Simulation summary

When BaPd₂BiAs (space group P2₁/m, no. 11) is calculated with r²SCAN, the elastic constant (C46) is -9.9 GPa.